Computed values

| Crystal | Symmetry | Functional | Remark | Energy relative to the composition-weighted average of InSe and InS in their C2/m forms [meV per atom] |
|---|---|---|---|---|
| In2SeS | P1 | r2SCAN+D4 | doubtful: it includes the strain energy of another functional's geometry | 5.507 |